First-principles data

crystal & space group & system & functional & remark & formation enthalpy [eV per atom] & measured \\
\hline
BaAgBi & P63/mmc & - & r2SCAN & - & -0.79 & - \\
LiH2N & Fddd & - & PBE+D3(BJ) & doubtful: it includes the strain energy of another functional's geometry & -0.57 & LiH2N (tetragonal, I-4): formation enthalpy -182 kJ/mol (298 K) \\
phenacite-type germanium nitride & - & - & PBE & doubtful: it includes the strain energy of another functional's geometry & 0.03 & Ge3N4 (phase not stated): formation enthalpy -15.1 kcal/mol (298 K) \\
W₂MoSi₆ & C222 & - & RPBE & doubtful: it includes the strain energy of another functional's geometry & -0.30 & - \\
Sr₂ZrRuO₆ & C2/m & - & MACE-MPA-0 (machine-learned potential) & - & -2.58 & - \\
rock-salt titanium nitride & - & - & r2SCAN & - & -1.95 & formation enthalpy -338 kJ/mol (cubic, 298 K) \\
CoNiAl₂ & Pmc2₁ & - & PET-OMat-S (machine-learned potential) & - & -0.46 & - \\
B2 ruthenium aluminide & Pm-3m & - & RPBE & doubtful: it includes the strain energy of another functional's geometry & -0.63 & formation enthalpy -120 kJ/mol \\
CoNiGeSi & Pmc2₁ & - & PET-OMat-S (machine-learned potential) & - & -0.37 & - \\
BiSbTe3 & R3m & - & PBE+D3(BJ) & - & -0.17 & - \\
Rb₄MoS₄ & P-43m & - & PBE & - & -0.87 & - \\
TaPbS₂ & P6₃/mmc & - & PBE & - & -0.88 & - \\
1T-TiSe2 & P-3m1 & sheet, 1 layer & PET-OMAD-S (machine-learned potential) & doubtful: it includes the strain energy of another functional's geometry & -1.12 & - \\
YTaC₂ & R-3m & - & PET-OMAD-S (machine-learned potential) & - & -0.57 & - \\
Mn3Fe3Ge2 & Amm2 & - & LDA & doubtful: it includes the strain energy of another functional's geometry & -0.05 & - \\
K₂SnTe₃ & Cmce & - & MACE-MPA-0 (machine-learned potential) & - & -0.72 & - \\
Ga6As5N & P31m & - & r2SCAN & - & -0.39 & - \\
In₄GaSb₃As₂ & Cm & - & WC & doubtful: it includes the strain energy of another functional's geometry & -0.12 & - \\
Ag2ZnSiO4 & Pc & - & MACE-MPA-0+D3(BJ) (machine-learned potential) & - & -1.56 & - \\
ScCu₂InO₄ & P-3m1 & - & WC & doubtful: it includes the strain energy of another functional's geometry & -1.79 & - \\
TaNbP₂ & Pc & - & PBEsol & - & -1.06 & - \\
Cd₆Hg₂SeSTe₆ & R3m & - & PET-MAD-S 1.6 (machine-learned potential) & - & -0.51 & - \\
Sc₂Nb₂AlGa₃Sb₄ & Cm & - & MACE-MPA-0 (machine-learned potential) & - & -0.29 & - \\
In₃Al₃As₂Sb₄ & Cm & - & r2SCAN & doubtful: it includes the strain energy of another functional's geometry & -0.26 & - \\